DFT (r2SCAN) predicts that Cd4BeS2Te3 [R3m, no. 160] has a hole mass (harmonic mean over directions) of 0.295 m_e.
HLE16 predicts that Hg2Cd4S4TeSe [P1, no. 1] (remark: doubtful) has a hole mass (harmonic mean over directions) of 0.430 m_e.
DFT (r2SCAN) gives Ta2AlLaO8 [Imm2, no. 44] a hole mass (harmonic mean over directions) of 1.277 m_e.
DFT-PBEsol predicts that Ga2Ba2O5 [C2/m, no. 12] (remark: doubtful) has a hole mass (harmonic mean over directions) of 1.273 m_e.
vdW-DF-cx gives ordered ZnSe0.8Te0.2 [R3m, no. 160] a hole mass (harmonic mean over directions) of 0.255 m_e.
DFT (r2SCAN) gives AgBa2Sb [R3m, no. 160] a hole mass (harmonic mean over directions) of 0.929 m_e.
rev-vdW-DF2 gives Al2In3As3P2 [R3m, no. 160] a hole mass (harmonic mean over directions) of 0.113 m_e.
DFT-PBEsol predicts that RbKAgP [P21/m] (remark: doubtful: two programs disagree under PBEsol) has a hole mass (harmonic mean over directions) of 1.954 m_e.